Compound	Symmetry	System	Method	Remark	WF [eV]
Ti4RuCoCu2	P4mm	(110) surface, 10.8 Å film	r2SCAN meta-GGA	doubtful	4.37
ZrNbSn	I4/mmm	(001) surface, 15.4 Å film	HSE06 hybrid DFT	-	3.52
(100)-oriented SrPdP surface	I4$_{1}$md	6.3 Å slab	GGA-PBEsol	-	3.59
(110)-oriented MgAu$_{2}$Sn surface	Fm$\bar{3}$m	9.5 Å slab	optB86b-vdW	-	4.44
(001)-oriented CrB-type strontium monogermanide surface	-	14.5 Å slab	r2SCAN+SOC	doubtful	2.86
(11$\bar{2}$0)-oriented ordered Nb$_{2}$CSi$_{0.5}$Ge$_{0.5}$ surface	P$\bar{6}$m2	8.0 Å slab	r2SCAN+D3(BJ)	-	3.96
TiVGe	P4/nmm	(001) surface, 21.0 Å film	MVS	-	3.20
(101)-oriented HfTa$_{4}$Nb$_{5}$ surface	P4/mmm	9.7 Å slab	r2SCAN meta-GGA	-	3.70